DFT results

r²SCAN+rVV10 gives rhombohedral Zn$_{16}$PtY$_{2}$ (space group R3m) a B$_{0}$ of 105 GPa.
DFT (r2SCAN) predicts that Ti2NiB2 (space group Cmmm) has a B$_{0}$ of 213 GPa.